When the reaction OH* + aniline → NHPh* + H2O on 4H-SiC(0001), with one OH on each top Si atom (0.98 nm² cell) is calculated with rev-vdW-DF2//r2SCAN+rVV10 (remark: not checked against measurements; on the hexagonally stacked one of this polytype's two terraces), the E(adsorbed products) − E(separated reactants) is 0.72 eV, the reaction energy between isolated reactants and isolated products is 1.27 eV, the ΔEr for non-interacting reactants going to non-interacting products, with the surface annealed is 1.17 eV and the desorption energy E_des of the gas-phase product is 0.54 eV. We ran HSE06 at r2SCAN's lattice on a defect pair of the H interstitial and interstitial O in ordered Hf0.5Zr0.5O2 (No. 7) (polar orthorhombic phase, Hf and Zr in alternate (001) planes, charge +1, at a 3-fold site of O, C1 symmetry, local vibrational mode: the 2nd highest of 4, mainly a stretch of O-O) (remark: its lab check passed, but had no case like this) and found that its vibrational frequency in the harmonic approximation is 1066 1/cm. When an In atom (bonded to 6 O; 3.40 Å from the defect) at an O vacancy holding two H (charge +2; as one H on metal and a hydroxyl; the missing O was bonded to 3 Ga; nearest metals Ga at 1.6 Å, Ga at 2.1 Å, Ga at 2.7 Å, Ga at 2.9 Å and In at 3.4 Å) in a-InGaZnO4 cooled at a rate of 3 × 10¹² K/s is calculated with r2SCAN (remark: such values missed their lab check, which had only other elements; a learned potential made the glass; includes a lasting rearrangement of the glass), the quadrupole coupling constant C_Q of ¹¹⁵In is -165 MHz and the η (EFG) is 0.60. We ran ωB97M-V//ωB97X-D3(BJ) on the gas-phase dissociation Rh(NH2)(chd) → Rh(chd) + NH2 (chd: 1,3-cyclohexadiene) (remark: not checked against measurements) and found that its bond dissociation energy at 0 K is 3.40 eV. We ran r2SCAN with HSE06 band edges on substitutional Li on the Ga site in CuAu-I Ga0.5Al0.5As (chemically ordered alloy, elemental reservoirs (Δμi = 0 for all species)) (remark: not checked against measurements) and found that its formation energy ΔEf with the Fermi level at the center of the bandgap is 0.77 eV and its lowest-formation-energy charge state at midgap is -2 e. We ran DD-r2SCAN on substitutional Os on the Zr site in monoclinic ZrO2 (μ_tot(q = +1) = 3 μB, μ_tot(q = 0) = 2 μB) (remark: such values missed their lab check) and found that its PL FWHM (0 K, electron capture, initial charge +1) is 0.54 eV. We ran PBE0-D3(BJ) on the gas-phase reaction Ba(allyl)2 → Ba(allyl) + allyl (remark: not checked against measurements) and found that its bond strength as the dissociation enthalpy at T = 298 K is 229.2 kJ/mol and its reaction entropy at 298 K and 1 bar is 165 J/(mol K). When decomposition of adsorbed Ru(CO)4 to adsorbed Ru(CO)3 and adsorbed CO on Ru(0001) with 3.9 preadsorbed H atoms per nm² (slab cell with a surface area of 1.02 nm²) is calculated with optB88-vdW//rev-vdW-DF2 (remark: the same calculation in rev-vdW-DF2 missed its lab check on clean surfaces' barriers; the search may have missed a lower arrangement of the layer; an earlier saddle may be higher), the apparent activation energy relative to the gas-phase reactant is -3.68 eV. We ran r2SCAN-D4//ωB97X-D3(BJ) on the reactant-side complex on the gas-phase potential energy surface for Mo(CO)5 + Si(OH)(NH2)3 → MoH(OSi(NH2)3)(CO)5 (singlet; second reactant: a molecular model of a silanol on nitride; surface modeled: silicon nitride) (remark: not checked against measurements) and found that its 298 K enthalpy referenced to the isolated reactants is -127.6 kJ/mol. We ran r2SCAN+rVV10 on a free-standing (011) film of 8 cation layers cut from polar orthorhombic (Pca21) HfO2 (polar axis c, at -3% biaxial strain, with 1 × (OH⁻ added on the positive face and H⁺ added on the negative face) per 35 Å² cell) (remark: not checked against measurements; it may have no barrier to the lower form; only metastable) and found that its average Bader charge on the cations of cation plane 7, counting from the surface with positive polarization charge is 2.66 e and its average Bader charge on the cations of cation plane 8, counting from the surface with positive polarization charge is 2.61 e. When gaseous Ti(C11H13N3)(NMe2)2 (C11H13N3 has SMILES CN(Cc1ccc[n-]1)Cc1ccc[n-]1) (from the crystal with space group P212121, 4 formula units per primitive cell) is calculated with rev-vdW-DF2, the dipole moment μ is 3.34 D and the average Ti-N bond distance is 2.041 angstrom. When oxygen vacancy defect in an amorphous Al2O3 capacitor with top and bottom TaN(001) electrodes and 4.8 more oxygen atoms per nm² (site in the amorphous Al2O3 film with 3 Al bonds, 3.7 Å from the electrode's outermost plane at interface 2, 8.0×10¹³ cm⁻²) is calculated with r2SCAN (remark: one site in one model; includes a wider rearrangement of the stack; not checked against measurements), the defect formation energy, EF set by the metal electrode, μ from the total energy of the O2 molecule is 6.01 eV, the O scavenging energy, site to electrode interstitial (negative if favorable) is 5.02 eV and the segregation energy of this site's O to the nearer interface (negative = segregation favored) is 2.77 eV.